First-principles data

r2SCAN run on Sc3Zr (space group P-6m2, #187), (11-20) slab, slab thickness = 4.9 Å finished: surface energy per unit area = 1.4 J/m^2
HSE06 run on Rh3Si (space group I4/mcm, #140), (1 0 1) slab, slab thickness = 6.5 Å (remark: doubtful: it includes the strain energy of another functional's geometry) finished: surface energy per unit area = 2.1 J/m^2
PBEsol run on MnAu3 (space group P63/mmc), (0001) surface, 9.4 Å film (remark: not the ground state) finished: surface energy per unit area = 1.1 J/m^2
r2SCAN run on In2V2O7 (space group C2/m), (110) surface, 10.3 Å film finished: surface energy per unit area = 1.1 J/m^2